Simulation summary

2-atom tantalum cluster on the (0001) surface of titanium, lowest flat-lying form
functional: DFT (PBEsol)
remark: includes a change of the slab's own moment; the program warned about an electronic state; the slab's magnetism may be an artefact
shortest intracluster Ta–Ta distance: 2.52 Å
minimum distance to surface Ti atoms: 2.58 Å
μ_spin(cluster), Hirshfeld: 0.0 μB
metal–support adhesion energy of the whole cluster, with the free cluster held in its adsorbed shape (positive if bound): 10.50 eV

monoclinic IGZO (P2/m, monoclinic), substitutional Mn on the Ga site, Ga and Zn ordered in rows, charge 0, spin 2, about Cs symmetry
functional: HSE06 hybrid DFT
total spin population on the Ga atoms: 0.01 electrons
total spin population on the In atoms: 0.01 electrons
total spin population on the Mn atoms: 3.78 electrons
total spin population on the O atoms: 0.18 electrons
total spin population on the Zn atoms: 0.02 electrons

zinc-blende aluminum phosphide (F-43m, cubic), P vacancy, charge +3, no free-carrier scattering
functional: r2SCAN + T-matrix and Boltzmann transport
remark: this method missed its lab check on dopants that give free carriers; the defect's scattering is probably a little low; a lower structure may have been missed; this charge state may not be the stable one
phononic thermal conductivity at 300 K with 1 × 10¹⁷ defects per cubic centimeter: 105 W m⁻¹ K⁻¹
kL (300 K, defect conc. 1e18 cm⁻³): 102 W m⁻¹ K⁻¹
κL at 300 K with 1 × 10¹⁹ defects/cm³: 81.4 W m⁻¹ K⁻¹
kph (300 K, defect conc. 1e20 cm⁻³): 36.3 W m⁻¹ K⁻¹
κL at 300 K with 1 × 10²¹ defects/cm³: 11.6 W m⁻¹ K⁻¹

α-cristobalite SiO2(101) with 4.9 single silanols per nm², N atom (in C9H27N3Sn; bonded to H, 2 C and Sn) of reacted Sn(iPr)(NMe2)3 (turned into C9H27N3Sn (with H2 from the slab, on O)), coverage 0.61 per nm²
functional: r2SCAN ΔSCF on r2SCAN+rVV10 geometries
remark: not checked against measurements; other products may be lower
core-level N 1s binding-energy shift (relative to N bonded to 2 C and Sn in gaseous Sn(iPr)(NMe2)3): 3.12 eV
initial-state part of the N 1s shift (relative to N bonded to 2 C and Sn in gaseous Sn(iPr)(NMe2)3): 3.37 eV
final-state (screening) part of the N 1s shift (relative to N bonded to 2 C and Sn in gaseous Sn(iPr)(NMe2)3): -0.25 eV

otherwise clean GaAs(001)-β2(2×4), reaction Cl* → Cl(g) (desorption of a radical) at a surface As atom, a neighbouring As bears nothing, the dimer is a top one, 2.55 nm² cell
functional: r2SCAN+rVV10
remark: not checked against measurements
desorption energy: 1.89 eV

gas-phase reaction Ga(NEtMe)3 + H2O → Ga(NEtMe)2(OH) + HNEtMe
functional: ωB97M-V//PBE0-D3(BJ)
remark: not checked against measurements; the saddle lies below the separated products; the reactants first form a complex; the barrier from the reactants' complex may be much higher
ΔH‡ (298 K), one step, relative to separated reactants: -27.7 kJ/mol
Gibbs free energy of activation at 298 K and 1 bar (one step, relative to separated reactants): 21 kJ/mol
Gibbs free energy of activation at 500 K and 1 bar (one step, relative to separated reactants): 55 kJ/mol
Gibbs free energy of activation at 700 K and 1 bar (one step, relative to separated reactants): 88 kJ/mol

hydroxylated wz-ZnO(0001) (5.6 μ-OH nm⁻²), O atom (in C2H5O; bonded to C, and to Zn of the surface; accepting 2 H bonds from O) of reacted EtOH (split into C2H5O (on Zn) and H (on O)), coverage 0.92 per nm²
functional: HSE06 ΔSCF on r2SCAN+rVV10 geometries
remark: not checked against measurements; the slab has an unscreened polarization field; other products may be lower
core-level O 1s binding-energy shift (relative to O bonded to H and C in gaseous EtOH): -4.87 eV

bulk SiGe (F-43m) in which B substitutes for 6.25% of the Ge (N_B = 1.5×10²¹ cm⁻³), ordered alloy, periodic array of neutral dopants, at the undoped r2SCAN lattice, no spin-orbit coupling
functional: LAK on r2SCAN geometries
remark: not checked against measurements
p/NA: 1

Y-substituted Pbca HfO2 (6.25% of cation sites) carrying both compensating (1.56%) and uncompensated (3.12%) vacancies on the O sublattice, stress-free, one quasi-random Hf30Y2O61 cell
functional: r2SCAN meta-GGA
remark: not checked against measurements
pseudocubic short-axis length: 5.038 Å
intermediate axis length of the pseudocubic unit cell: 5.064 Å
long-axis lattice parameter of the pseudocubic cell: 5.245 Å

Mg/Ta co-substituted wurtzite AlN with cation-site fractions of 16.7% Mg and 8.33% Ta, stress-free, one quasi-random Al36Mg8Ta4N48 cell
functional: r2SCAN+rVV10
mass density: 4.029 g/cm3
ω_eff,⊥ of the polar phonons (⊥ c): 633 cm-1
effective polar phonon frequency parallel to c: 569 cm-1

gas-phase dissociation furan⁺ → C4H3O⁺ (SMILES [c]1ccoc1) + H
functional: ωB97M-V//ωB97X-D3(BJ)
remark: not checked against measurements
dissociation energy at 0 K: 5.33 eV

the gas-phase dissociation AuBr2 → AuBr + Br
functional: CCSD(T)//ωB97X-D3(BJ)
remark: not checked against measurements
bond dissociation energy at 0 K: 2.04 eV

a single Ir adatom at a B step (with a triangular microfacet) of Ru(0001)
functional: r2SCAN+rVV10
remark: the program warned about an electronic state; the slab's magnetism may be an artefact
E(step foot) − E(terrace): -0.787 eV

near-interfacial V_O defect with one F atom added, a-HfO2 on a-In3GaZn2O8, 6.4 Å into the amorphous In3GaZn2O8 from interface 1
functional: r2SCAN meta-GGA
remark: one site in one model; not checked against measurements
fluorine binding energy (positive when bound, relative to the free atom) for a charge-conserving reaction at q = +1: 6.05 eV

cubic gallium arsenide (F-43m, cubic), Cr_Ga substitutional defect at a 90° Shockley partial with As core, Burgers vector 1/6⟨112⟩, line along ⟨110⟩, glide plane (111), core structure: glide set, with the double-period reconstruction, one defect per 16.0 Å of line
functional: r2SCAN meta-GGA
remark: this method missed its lab check in Si; includes the potential of a charged line, which depends on the cell
segregation energy to the dislocation for charge state -1, sign chosen so that positive means attraction: 1.25 eV

SiCl4 on β-Si3N4(0001) with surface coverages of 6.0 OH/nm² and 6.0 NH/nm², coverage 0.67 per nm², intact
functional: RPA+rSE@PBEsol//r2SCAN+rVV10
remark: not checked against measurements; the surface is metastable, as it has a lower form
electronic adsorption energy ΔE_ads, exothermic negative: -0.38 eV